DFT results

| crystal | case | theory | remark | result |
|---|---|---|---|---|
| amorphous In-Ga-Zn oxide (In:Ga:Zn = 2:3:1) | Ga atom (with a share of the trapped electrons; neighbours O at 1.89, 1.91 and 1.96 Å; nearest metal Ga at 2.49 Å; 2.65 Å from the defect) at interstitial H (charge -1; as a hydroxyl; nearest metals In at 2.3 Å, Ga at 2.5 Å, Ga at 2.6 Å, Ga at 2.7 Å and Zn at 3.0 Å) | LAK on r2SCAN geometries | such values missed their lab check; a learned potential made the glass; metals trap two of the electrons, and in HSE06 such forms are almost never as stable as charge +1; includes a lasting rearrangement of the glass | quadrupole coupling C_Q of ⁷¹Ga -24.5 MHz; field-gradient asymmetry η 0.28 |
| In-Ga-O in the amorphous phase (In:Ga at. ratio 2:1) | Ga atom (bonded to 5 O; 3.86 Å from the defect) at an O vacancy holding one H (charge +1; as H on metal; the missing O was bonded to 4 In; nearest metals In at 2.2 Å, In at 2.2 Å, In at 2.4 Å, In at 2.6 Å and In at 3.6 Å) | HSE06 on r2SCAN geometries | such values missed their lab check; a learned potential made the glass | quadrupole coupling C_Q of ⁷¹Ga -23.8 MHz |
| amorphous Ga-Zn oxide (Ga:Zn = 2:1) | Ga atom (bonded to 4 O; 3.68 Å from the defect) at an O vacancy holding one H (charge +1; as H on metal; the missing O was bonded to 2 Ga and 1 Zn; nearest metals Ga at 1.7 Å, Zn at 3.0 Å, Ga at 3.0 Å, Ga at 3.2 Å and Ga at 3.5 Å) | HSE06 on r2SCAN geometries | such values missed their lab check; a learned potential made the glass; includes a lasting rearrangement of the glass | quadrupole coupling C_Q of ⁷¹Ga -16.3 MHz |
| amorphous In-Ga-Zn oxide (In:Ga:Zn = 1:2:1) | Ga atom (bonded to 4 O; to 5 O without the defect; 2.29 Å from the defect) at an O vacancy (charge +2; the missing O was bonded to 1 In, 2 Ga and 1 Zn; nearest metals In at 2.2 Å, Ga at 2.3 Å, Ga at 2.3 Å, Zn at 2.4 Å and Ga at 3.2 Å) | LAK on r2SCAN geometries | such values missed their lab check; a learned potential made the glass; includes a lasting rearrangement of the glass | quadrupole coupling C_Q of ⁷¹Ga 17.6 MHz |
| non-crystalline In–Ga–Zn oxide with [In]:[Ga]:[Zn] = 1:3:2 | Ga atom (bonded to 4 O; to 5 O without the defect; 3.29 Å from the defect) at an O vacancy (charge 0; the missing O was bonded to 2 In, 1 Ga and 1 Zn; nearest metals In at 1.8 Å, Zn at 1.9 Å, In at 2.3 Å, Zn at 3.2 Å and Ga at 3.2 Å) | HSE06 on r2SCAN geometries | such values missed their lab check; a learned potential made the glass; includes a lasting rearrangement of the glass | quadrupole coupling C_Q of ⁷¹Ga 14.0 MHz |
| Ga-Zn-O in the amorphous phase (Ga:Zn at. ratio 1:1) | Ga atom (bonded to 4 O; 3.06 Å from the defect) at interstitial H (charge -1; as H on metal; nearest metals Zn at 1.6 Å, Zn at 1.8 Å, Ga at 3.1 Å, Ga at 3.1 Å and Zn at 3.3 Å) | HSE06 on r2SCAN geometries | such values missed their lab check; a learned potential made the glass; usually not the lowest form at this charge | quadrupole coupling C_Q of ⁷¹Ga -16.7 MHz |
| melt-quenched amorphous InGaZnO4 (quench rate 3 K/ps) | Ga atom (bonded to 4 O; 3.06 Å from the defect) at an O vacancy with one H 3.4 Å away (charge -1; as H on metal; the missing O was bonded to 2 Ga and 2 Zn; the metals nearest to the vacant site are Zn at 1.3 Å, Zn at 1.6 Å, Ga at 2.3 Å, In at 2.8 Å and Ga at 3.2 Å) | r2SCAN | such values missed their lab check; a learned potential made the glass; it may ionize in a larger cell; metals trap two of the electrons, and in HSE06 such forms are almost never as stable as charge +1; the sign means little, as η is near 1 | quadrupole coupling C_Q of ⁷¹Ga -6.4 MHz; field-gradient asymmetry η 1 |
| In-Ga-O in the amorphous phase (In:Ga at. ratio 1:2) | Ga atom (bonded to 5 O; 2.36 Å from the defect) at an O vacancy holding two H (charge +2; as one H on metal and a hydroxyl; the missing O was bonded to 1 In and 2 Ga; nearest metals Ga at 1.9 Å, In at 2.2 Å, Ga at 2.5 Å, Ga at 2.8 Å and Ga at 3.6 Å) | LAK on r2SCAN geometries | such values missed their lab check; a learned potential made the glass | quadrupole coupling C_Q of ⁷¹Ga 11.4 MHz |
| amorphous Ga-Zn oxide (Ga:Zn = 5:1) | Ga atom (bonded to 4 O; 2.94 Å from the defect) at an O vacancy with one H 2.4 Å away (charge -1; as H on metal; the missing O was bonded to 2 Ga and 1 Zn; the metals nearest to the vacant site are Ga at 1.5 Å, Zn at 1.7 Å, Ga at 2.1 Å, Ga at 2.6 Å and Ga at 2.9 Å) | LAK on r2SCAN geometries | such values missed their lab check; a learned potential made the glass; metals trap two of the electrons | quadrupole coupling C_Q of ⁷¹Ga -20.7 MHz |
| amorphous In-Ga-Zn oxide (In:Ga:Zn = 1:1:4) | Ga atom (with a share of the trapped electrons; neighbours O at 1.91, 1.91 and 1.93 Å; nearest metal Zn at 2.56 Å; 1.54 Å from the defect) at an O vacancy (charge 0; the missing O was bonded to 1 Ga and 2 Zn; nearest metals Ga at 1.5 Å, Zn at 1.7 Å, Zn at 2.2 Å, Zn at 3.1 Å and Zn at 3.2 Å) | r2SCAN | such values missed their lab check; a learned potential made the glass | quadrupole coupling C_Q of ⁷¹Ga -17.7 MHz; field-gradient asymmetry η 0.47 |
| amorphous In-Ga-Zn oxide (In:Ga:Zn = 3:2:1) | Ga atom (bonded to 5 O at 1.87 to 2.07 Å), defect-free, quenched sample 3 | LAK on r2SCAN geometries | such values missed their lab check; a learned potential made the glass | quadrupole coupling C_Q of ⁷¹Ga 19.1 MHz |
| Ga2O3 (amorphous) | Ga atom (bonded to 4 O; 3.51 Å from the defect) at interstitial H (charge +1; as a hydroxyl; nearest metals Ga at 2.4 Å, Ga at 2.5 Å, Ga at 3.0 Å, Ga at 3.1 Å and Ga at 3.2 Å) | r2SCAN | such values missed their lab check; a learned potential made the glass | quadrupole coupling C_Q of ⁷¹Ga 35.9 MHz; field-gradient asymmetry η 0.53 |
| non-crystalline In–Ga–Zn oxide with [In]:[Ga]:[Zn] = 1:4:1 | Ga atom (bonded to 4 O at 1.84 to 1.89 Å), no defects, quench #5 | LAK on r2SCAN geometries | such values missed their lab check; a learned potential made the glass | quadrupole coupling C_Q of ⁷¹Ga -12.6 MHz |
| non-crystalline In–Ga–Zn oxide with [In]:[Ga]:[Zn] = 1:1:2 | Ga atom (neighbours O at 1.83, 1.84 and 1.85 Å; H at 1.62 Å; nearest metal Ga at 3.08 Å; 1.62 Å from the defect) at an O vacancy with one H 3.1 Å away (charge -1; as H on metal; the missing O was bonded to 2 Ga and 1 Zn; the metals nearest to the vacant site are In at 1.8 Å, Zn at 2.1 Å, Ga at 2.7 Å, In at 3.0 Å and Ga at 3.1 Å) | HSE06 on r2SCAN geometries | such values missed their lab check; a learned potential made the glass; it may ionize in a larger cell; metals trap two of the electrons, and in HSE06 such forms are almost never as stable as charge +1 | quadrupole coupling C_Q of ⁷¹Ga -13.9 MHz; field-gradient asymmetry η 0.52 |
| In-Ga-O in the amorphous phase (In:Ga at. ratio 1:5) | Ga atom (bonded to 4 O; 3.84 Å from the defect) at interstitial H (charge +1; as a hydroxyl; nearest metals Ga at 2.5 Å, Ga at 2.6 Å, In at 2.7 Å, Ga at 3.2 Å and Ga at 3.4 Å) | LAK on r2SCAN geometries | such values missed their lab check; a learned potential made the glass; includes a lasting rearrangement of the glass | quadrupole coupling C_Q of ⁷¹Ga -14.4 MHz |
| amorphous In-Ga-Zn oxide (In:Ga:Zn = 2:1:2) | Ga atom (bonded to 4 O; 3.90 Å from the defect) at interstitial H (charge +1; as a hydroxyl; nearest metals In at 2.6 Å, Zn at 2.7 Å, In at 2.7 Å, Ga at 2.7 Å and In at 3.0 Å) | LAK on r2SCAN geometries | such values missed their lab check; a learned potential made the glass | quadrupole coupling C_Q of ⁷¹Ga 14.6 MHz |
| non-crystalline In–Ga–Zn oxide with [In]:[Ga]:[Zn] = 1:3:6 | Ga atom (bonded to 4 O; to 5 O without the defect; 3.38 Å from the defect) at an O vacancy (charge +2; the missing O was bonded to 1 Ga and 2 Zn; nearest metals Zn at 2.3 Å, Zn at 2.4 Å, Zn at 2.9 Å, Ga at 3.0 Å and Ga at 3.1 Å) | LAK on r2SCAN geometries | such values missed their lab check; a learned potential made the glass; includes a lasting rearrangement of the glass; the sign means little, as η is near 1 | quadrupole coupling C_Q of ⁷¹Ga -21.9 MHz |
| amorphous Ga-Zn oxide (Ga:Zn = 1:5) | Ga atom (with a share of the trapped electrons; neighbours O at 1.83, 1.88 and 1.97 Å; nearest metal Ga at 2.42 Å; 1.53 Å from the defect) at an O vacancy (charge 0; the missing O was bonded to 2 Ga and 1 Zn; nearest metals Ga at 1.3 Å, Ga at 1.5 Å, Zn at 2.6 Å, Zn at 3.1 Å and Zn at 3.1 Å) | LAK on r2SCAN geometries | such values missed their lab check; a learned potential made the glass | quadrupole coupling C_Q of ⁷¹Ga -23.3 MHz; field-gradient asymmetry η 0.77 |
| non-crystalline In–Ga–Zn oxide with [In]:[Ga]:[Zn] = 2:1:1 | Ga atom (bonded to 4 O; 3.43 Å from the defect) at an O vacancy holding one H (charge -1; as H on metal; the missing O was bonded to 1 In, 1 Ga and 1 Zn; nearest metals Ga at 1.5 Å, In at 1.9 Å, Zn at 2.4 Å, Ga at 3.4 Å and Ga at 3.6 Å) | HSE06 on r2SCAN geometries | such values missed their lab check; a learned potential made the glass; it may ionize in a larger cell; metals trap two of the electrons, and in HSE06 such forms are almost never as stable as charge +1 | quadrupole coupling C_Q of ⁷¹Ga 19.3 MHz |